Calculated properties

When BaCu11Al2 (space group Ibam) is calculated with DFT (r2SCAN), the modulus of rigidity is 39 GPa and the modulus of elasticity is 103 GPa.
We ran r2SCAN+U+rVV10 on Cu3O4 (space group C2/m) and found that its modulus of rigidity is 36 GPa and its modulus of elasticity is 98 GPa.
When ThP2O7 (space group Pca21) is calculated with DFT (r2SCAN), the atomic volume is 18 Å³ per atom.
When NbNaK2F6 (space group I4/m) is calculated with hybrid DFT (HSE06), the theoretical minimum direct energy gap is 2.36 eV.
When Ti9Ca10H4O26 (space group Pm) is calculated with DFT (r2SCAN), the bulk elastic modulus is 130 GPa.
When Ca2(O2)(OH)2 (space group C2/m) is calculated with DFT (r2SCAN), the atomic volume is 12 Å³ per atom.
When NaMgP (space group P4/nmm) is calculated with DFT (r2SCAN), the total magnetic moment per atom is 0.0 μB/atom.
When the (001) surface of AuHf10C8S3 (space group C2/m) is calculated with DFT (r2SCAN), the E_vac − EF is 5.3 eV.